## NbS2, sheet
HSE06 hybrid DFT results
remark: doubtful: this k-mesh is coarse for a metal
work function: 5.15 eV

## orthorhombic dinickel germanide (Ni2Ge) (Pnma), (010) facet, 3.8-Å-thick slab
GGA-PBEsol results
work function: 4.80 eV

## nickel arsenide (NiAs), (11-20) slab, ~7 Å thick
GGA-PBEsol results
work function: 4.80 eV

## rhombohedral titanium tantalum carbide TiTaC2 (R-3m), (11-20) facet, 7.7-Å-thick slab
GGA-PBEsol results
work function: 4.00 eV

## orthorhombic Co-Ni-Al compound CoNiAl2 (Pmma), (100) facet, 8.1-Å-thick slab
r2SCAN meta-GGA results
work function: 4.90 eV

## NbWTeS3, 2D slab
GGA-PBEsol results
remark: doubtful
work function: 4.86 eV

## 1T-PtSSe, 2D slab, 3-layer-thick film
PBE+D3(BJ) results
remark: doubtful
work function: 4.36 eV

## tetragonal Ti3CN2 (I4/mmm), (001) facet, 19.1-Å-thick slab
GGA-PBE results
work function: 2.98 eV

## monoclinic Pd-Au compound PdAu4 (C2/m), (001) facet, 6.0-Å-thick slab
GGA-PBEsol results
work function: 5.06 eV

## LaPt2GeSi, (010) film, about 11 Å thick ({100} on the underlying tetragonal axes), with Lu for the outermost La
GGA-PBEsol results
work function: 4.49 eV

## monoclinic cobalt hafnium zirconium silicide Co4HfZrSi4 (C2/m), (010) facet, 3.7-Å-thick slab
r2SCAN meta-GGA results
work function: 4.69 eV

## orthorhombic cobalt tetraboride (CoB4) (Pnnm), (010) facet, 10.6-Å-thick slab
GGA-PBE results
work function: 5.47 eV

## orthorhombic palladium monosilicide, (001) facet, 12.2-Å-thick slab
DFT-LDA results
work function: 4.71 eV

## rhombohedral BeSiCTe (R3m), 2D slab, 3-layer-thick film
r2SCAN+D3(BJ) results
remark: doubtful
work function: 4.90 eV

## hexagonal ReSTe (P6_3mc), 2D slab, 3-layer-thick film
PBE+D3(BJ) results
remark: doubtful
work function: 3.78 eV

## PbPTe3, Se substitutional on P in a sheet, 1 out of 6
GGA-PBEsol results
work function: 4.47 eV